Computed values

According to r2SCAN+rVV10, Si0.83Zr0.09Al0.08O1.96 glass (remark: a learned potential made the glass; the cells have voids) has an optical dielectric constant of 2.26 and a relative permittivity εr (static) of 4.38.